Relaxed structures from a DFT study of C on O's site next to Ge on Al's site in Al2O3 (R-3c)

They can include metastable forms, forms that only their symmetry keeps from distorting, and reference structures, such as a clean host or a free molecule. Many lattices were held, and may come from another functional. Learned potentials proposed many of the starting structures, and made any amorphous part.

A supercell with the defect (31 Al, 1 C, 1 Ge and 47 O atoms, charge +1, net moment 2 μB), relaxed in r2SCAN:
80
Lattice="4.7596 8.2438 0 9.5191 0 0 4.7596 -2.7479 -8.6642" pbc="T T T"
Al 9.512 -0.003 -8.426
Al 14.286 -0.014 -8.359
Al 11.897 4.12 -8.423
Al 16.656 4.118 -8.41
O 5.69 -1.384 -7.568
O 10.437 -1.38 -7.592
O 7.87 -0.117 -7.577
O 12.628 -0.115 -7.588
O 10.242 1.486 -7.583
O 15.005 1.492 -7.575
O 8.062 2.744 -7.568
O 12.824 2.74 -7.599
O 10.247 4.008 -7.578
O 15.006 4.009 -7.578
O 12.625 5.604 -7.588
O 17.387 5.602 -7.572
Al 11.896 1.367 -6.776
Al 7.143 1.371 -6.741
Al 9.524 5.484 -6.733
Al 14.277 5.493 -6.746
Al 7.141 -1.385 -6.26
Al 11.913 -1.389 -6.271
Al 14.293 2.752 -6.26
Al 9.523 2.746 -6.25
O 11.2 0.095 -5.463
O 4.044 -1.489 -5.421
O 8.79 -1.503 -5.423
O 6.432 0.108 -5.414
O 8.615 1.369 -5.396
O 13.39 1.363 -5.436
O 6.424 2.634 -5.41
O 11.19 2.639 -5.429
O 8.795 4.227 -5.395
O 13.554 4.229 -5.419
O 10.979 5.49 -5.409
O 15.732 5.501 -5.418
Al 4.794 -0.011 -4.576
Al 9.556 -0.049 -4.63
Al 7.127 4.141 -4.587
Al 11.911 4.125 -4.581
Al 12.012 1.351 -4.18
Al 7.143 1.363 -4.101
Al 9.502 5.528 -4.105
Al 14.27 5.492 -4.094
O 3.327 -0.009 -3.267
O 5.495 1.265 -3.253
C 10.257 1.395 -3.278
O 12.621 2.87 -3.258
O 10.256 6.992 -3.255
O 8.086 0.018 -3.229
O 7.806 2.887 -3.225
O 5.663 4.13 -3.248
O 10.431 4.196 -3.214
O 7.855 5.391 -3.248
O 12.624 5.39 -3.245
O 15.002 6.991 -3.25
Al 4.752 2.741 -2.408
Ge 9.469 2.82 -2.382
Al 7.14 6.891 -2.416
Al 11.884 6.868 -2.4
Al 9.473 -0.062 -1.86
Al 4.762 0.004 -1.928
Al 11.926 4.146 -1.91
Al 7.064 4.16 -1.926
O 1.636 -0.092 -1.1
O 6.412 -0.113 -1.083
O 4.022 1.488 -1.093
O 6.206 2.755 -1.08
O 4.034 4.009 -1.077
O 8.758 4.012 -1.087
O 6.392 5.631 -1.079
O 11.164 5.613 -1.075
O 13.336 6.843 -1.061
O 8.59 6.875 -1.088
O 8.78 1.474 -1.028
O 10.978 2.796 -1.031
Al 2.385 1.372 -0.235
Al 7.11 1.377 -0.23
Al 4.754 5.485 -0.217
Al 9.524 5.518 -0.231

A supercell with the defect (31 Al, 1 C, 1 Ge and 47 O atoms, charge +1, net moment 2 μB), relaxed in HSE06:
80
Lattice="4.7596 8.2438 0 9.5191 0 0 4.7596 -2.7479 -8.6642" pbc="T T T"
Al 9.512 -0.004 -8.425
Al 14.287 -0.015 -8.356
Al 11.897 4.12 -8.422
Al 16.656 4.118 -8.409
O 5.69 -1.385 -7.569
O 10.438 -1.38 -7.592
O 7.87 -0.117 -7.578
O 12.629 -0.114 -7.588
O 10.241 1.485 -7.583
O 15.005 1.492 -7.575
O 8.062 2.744 -7.567
O 12.825 2.74 -7.599
O 10.247 4.008 -7.579
O 15.006 4.008 -7.578
O 12.624 5.604 -7.588
O 17.388 5.602 -7.572
Al 11.895 1.368 -6.778
Al 7.144 1.371 -6.742
Al 9.524 5.483 -6.734
Al 14.277 5.493 -6.748
Al 7.14 -1.386 -6.259
Al 11.914 -1.389 -6.27
Al 14.294 2.751 -6.258
Al 9.524 2.746 -6.248
O 11.201 0.095 -5.463
O 4.045 -1.489 -5.421
O 8.789 -1.504 -5.423
O 6.433 0.108 -5.414
O 8.616 1.368 -5.396
O 13.391 1.363 -5.436
O 6.425 2.633 -5.409
O 11.191 2.638 -5.43
O 8.795 4.227 -5.396
O 13.556 4.23 -5.419
O 10.979 5.489 -5.408
O 15.732 5.502 -5.418
Al 9.556 -0.05 -4.632
Al 4.795 -0.011 -4.577
Al 7.127 4.141 -4.589
Al 11.912 4.124 -4.583
Al 12.013 1.35 -4.181
Al 7.145 1.363 -4.099
Al 9.502 5.528 -4.103
Al 14.27 5.492 -4.093
O 3.327 -0.009 -3.267
O 5.496 1.265 -3.253
C 10.255 1.401 -3.277
O 12.621 2.871 -3.258
O 10.256 6.992 -3.255
O 8.089 0.019 -3.228
O 7.812 2.888 -3.224
O 5.664 4.129 -3.248
O 10.426 4.191 -3.213
O 7.853 5.392 -3.248
O 12.623 5.389 -3.245
O 15.002 6.993 -3.25
Al 4.752 2.74 -2.41
Ge 9.465 2.826 -2.379
Al 7.14 6.892 -2.418
Al 11.884 6.868 -2.402
Al 9.471 -0.064 -1.855
Al 4.762 0.004 -1.926
Al 11.926 4.146 -1.909
Al 7.061 4.161 -1.925
O 1.635 -0.092 -1.1
O 6.412 -0.114 -1.084
O 4.022 1.488 -1.094
O 6.206 2.756 -1.081
O 4.034 4.008 -1.078
O 8.759 4.011 -1.09
O 6.392 5.631 -1.078
O 11.163 5.613 -1.075
O 13.335 6.841 -1.061
O 8.589 6.875 -1.088
O 8.78 1.478 -1.032
O 10.974 2.795 -1.035
Al 2.385 1.373 -0.238
Al 7.111 1.377 -0.232
Al 4.753 5.484 -0.216
Al 9.523 5.519 -0.232

A supercell with the defect (31 Al, 1 C, 1 Ge and 47 O atoms, charge +1, net moment 2 μB), relaxed in PBEsol:
80
Lattice="4.7596 8.2438 0 9.5191 0 0 4.7596 -2.7479 -8.6642" pbc="T T T"
Al 9.513 -0.003 -8.423
Al 14.285 -0.014 -8.363
Al 11.898 4.12 -8.42
Al 16.656 4.119 -8.408
O 5.692 -1.384 -7.57
O 10.438 -1.38 -7.591
O 7.87 -0.117 -7.576
O 12.627 -0.117 -7.588
O 10.241 1.487 -7.581
O 15.003 1.494 -7.577
O 8.063 2.745 -7.568
O 12.824 2.74 -7.597
O 10.247 4.007 -7.578
O 15.005 4.008 -7.578
O 12.624 5.606 -7.588
O 17.387 5.603 -7.572
Al 11.896 1.366 -6.776
Al 7.141 1.371 -6.745
Al 9.524 5.485 -6.736
Al 14.277 5.494 -6.748
Al 7.14 -1.385 -6.259
Al 11.912 -1.389 -6.269
Al 14.292 2.752 -6.258
Al 9.522 2.747 -6.248
O 11.201 0.096 -5.462
O 4.044 -1.489 -5.422
O 8.789 -1.504 -5.422
O 6.432 0.11 -5.416
O 8.614 1.37 -5.394
O 13.388 1.363 -5.437
O 6.425 2.632 -5.411
O 11.187 2.637 -5.425
O 8.796 4.229 -5.395
O 13.554 4.23 -5.419
O 10.977 5.491 -5.409
O 15.73 5.502 -5.418
Al 4.793 -0.01 -4.58
Al 9.555 -0.047 -4.629
Al 7.126 4.141 -4.589
Al 11.909 4.126 -4.581
Al 12.008 1.35 -4.173
Al 7.143 1.364 -4.1
Al 9.501 5.53 -4.103
Al 14.27 5.492 -4.093
O 3.328 -0.011 -3.266
O 5.494 1.264 -3.254
C 10.253 1.383 -3.277
O 12.619 2.871 -3.256
O 10.257 6.994 -3.255
O 8.086 0.018 -3.233
O 7.802 2.888 -3.225
O 5.664 4.128 -3.249
O 10.435 4.199 -3.214
O 7.854 5.389 -3.247
O 12.624 5.388 -3.245
O 15.002 6.989 -3.248
Al 4.753 2.74 -2.409
Ge 9.471 2.817 -2.393
Al 7.14 6.889 -2.418
Al 11.886 6.868 -2.401
Al 9.477 -0.057 -1.862
Al 4.762 0.003 -1.926
Al 11.927 4.146 -1.907
Al 7.066 4.159 -1.922
O 1.64 -0.094 -1.1
O 6.413 -0.115 -1.084
O 4.024 1.489 -1.093
O 6.206 2.755 -1.08
O 4.037 4.008 -1.077
O 8.759 4.009 -1.085
O 6.394 5.633 -1.078
O 11.166 5.614 -1.075
O 13.336 6.843 -1.063
O 8.589 6.874 -1.088
O 8.782 1.474 -1.026
O 10.979 2.797 -1.031
Al 2.386 1.373 -0.238
Al 7.111 1.376 -0.232
Al 4.754 5.487 -0.219
Al 9.524 5.517 -0.234

A supercell with the defect (31 Al, 1 C, 1 Ge and 47 O atoms, charge +1, net moment 2 μB), relaxed in RPBE:
80
Lattice="4.7596 8.2438 0 9.5191 0 0 4.7596 -2.7479 -8.6642" pbc="T T T"
Al 9.513 -0.002 -8.423
Al 14.285 -0.013 -8.363
Al 11.898 4.12 -8.42
Al 16.656 4.119 -8.409
O 5.688 -1.383 -7.57
O 10.434 -1.379 -7.591
O 7.873 -0.114 -7.576
O 12.629 -0.113 -7.588
O 10.243 1.484 -7.581
O 15.005 1.491 -7.577
O 8.059 2.746 -7.568
O 12.82 2.741 -7.596
O 10.25 4.011 -7.578
O 15.007 4.012 -7.578
O 12.627 5.602 -7.588
O 17.388 5.599 -7.572
Al 11.896 1.366 -6.776
Al 7.141 1.372 -6.745
Al 9.524 5.485 -6.737
Al 14.276 5.494 -6.748
Al 7.14 -1.384 -6.259
Al 11.912 -1.389 -6.269
Al 14.292 2.753 -6.258
Al 9.521 2.747 -6.248
O 11.198 0.093 -5.462
O 4.042 -1.485 -5.422
O 8.787 -1.5 -5.421
O 6.43 0.107 -5.416
O 8.618 1.371 -5.394
O 13.391 1.364 -5.437
O 6.422 2.636 -5.412
O 11.184 2.641 -5.424
O 8.793 4.225 -5.395
O 13.552 4.227 -5.419
O 10.981 5.491 -5.41
O 15.734 5.502 -5.418
Al 4.792 -0.009 -4.579
Al 9.556 -0.046 -4.628
Al 7.126 4.141 -4.59
Al 11.91 4.126 -4.582
Al 12.007 1.349 -4.173
Al 7.142 1.362 -4.102
Al 9.501 5.53 -4.104
Al 14.27 5.493 -4.093
O 3.324 -0.011 -3.266
O 5.496 1.267 -3.254
C 10.259 1.378 -3.277
O 12.62 2.867 -3.255
O 10.259 6.991 -3.255
O 8.082 0.018 -3.232
O 7.801 2.883 -3.228
O 5.659 4.129 -3.249
O 10.433 4.2 -3.217
O 7.856 5.392 -3.247
O 12.626 5.393 -3.245
O 15.004 6.986 -3.249
Al 4.753 2.74 -2.409
Ge 9.472 2.813 -2.395
Al 7.141 6.89 -2.417
Al 11.886 6.869 -2.401
Al 9.478 -0.057 -1.864
Al 4.762 0.003 -1.926
Al 11.928 4.146 -1.908
Al 7.066 4.159 -1.922
O 1.639 -0.089 -1.101
O 6.411 -0.111 -1.084
O 4.022 1.485 -1.093
O 6.21 2.755 -1.08
O 4.036 4.011 -1.077
O 8.755 4.014 -1.082
O 6.392 5.63 -1.078
O 11.164 5.61 -1.075
O 13.34 6.843 -1.064
O 8.594 6.874 -1.088
O 8.781 1.468 -1.026
O 10.986 2.796 -1.03
Al 2.386 1.372 -0.238
Al 7.111 1.376 -0.232
Al 4.754 5.487 -0.219
Al 9.524 5.517 -0.234
